Q: What does HSE06 give for a sheet of Hf2SeSTe2 (remark: doubtful: it includes the strain energy of another functional's geometry)?
A: The alloy formation energy referenced to the corresponding HfSeTe and HfSTe sheets is -2.793 meV/atom.

Q: What does HSE06 give for a sheet of Hf4Se3STe4 (remark: doubtful: it includes the strain energy of another functional's geometry)?
A: The alloy formation energy referenced to the corresponding HfSeTe and HfSTe sheets is -2.538 meV/atom.